DFT results

MgZr3Pt2PdIn2(010) [Amm2], 19.6-Å-thick slab
functional: GGA-PBEsol
density of states within about 0.2 eV of the Fermi level: 0.721 states/eV per atom

Sr2Ga3(100) [Fdd2], 15.6-Å-thick slab
functional: HSE06
work function: 2.51 eV

CrPt6Ga [P4/mmm], aluminum substituting for gallium (Al(Ga)), sublattice concentration 1/4
functional: BEEF-vdW
remark: doubtful: it includes the strain energy of another functional's geometry
substitution energy: -0.98 eV

HfTaIr6 [Fm-3m]
functional: PET-MAD-S 1.6 (machine-learned potential)
transverse speed of sound in a polycrystal: 3.046 km/s
elastic Debye temperature: 405.5 K

TiSnPtSe6 [P312]
functional: r²SCAN
hole mass (harmonic mean over directions): 0.600 m_e

MnAu4Ag(101) [P4/mmm], 6.3-Å-thick slab
functional: BEEF-vdW
remark: not the ground state
net moment: 0.73 μB/atom

FePd5Cu6 [Immm], (001) surface, 11.5 Å film
functional: r²SCAN
density of states within about 0.2 eV of the Fermi level: 0.524 states/eV per atom
spin polarisation near the Fermi level: -41.00 %
largest spin moment on one atom: 3.394 μB

In6P2As3Sb [P-4m2], Se substituting for Sb, 1 in 4
functional: PET-OMat-S (machine-learned potential)
substitution energy: -0.91 eV

SrPt4ZnSb [P-1], neutral platinum self-interstitial (Pt(i)), 42 atoms/cell
functional: rev-vdW-DF2
density of states within about 0.4 eV of the Fermi level: 0.331 states/eV per atom

BeCd4SSe4(11-20) [R3m], 8.2-Å-thick slab
functional: r²SCAN
ionization energy: 6.08 eV

K2NaInAs2 [C2/c], phosphorus substituting for arsenic (P(As)), sublattice concentration 1/8
functional: MACE-MPA-0 (machine-learned potential)
substitution energy: 0.23 eV

InGaBi2 [C2/m], (110) surface, 4.3 Å film
functional: GGA-PBEsol
surface energy: 0.37 J/m2

Ti3FePd12 [P-6m2], neutral antisite iron on the titanium sublattice (Fe(Ti)) (site 2 of 2), 48 atoms/cell
functional: r²SCAN
mean outward shift of the defect site's first shell of neighbours: 0.001 Å
largest shift of a host atom: 0.010 Å

Mg2Ir2Si [P4/mbm], neutral Si vacancy, 40-atom cell
functional: GGA-PBEsol
density of states within about 0.4 eV of the Fermi level: 0.323 states/eV per atom

HfTiS2Se2 [C2/m]
functional: PBE0+SOC
theoretical widest gap near the Fermi level: 1.114 eV
theoretical gap between filled and empty levels: 1.114 eV

Ca2AlNbO6 [P21/c], (010) surface, 5.4 Å film
functional: r2SCAN+D3(BJ)
ionization energy: 5.22 eV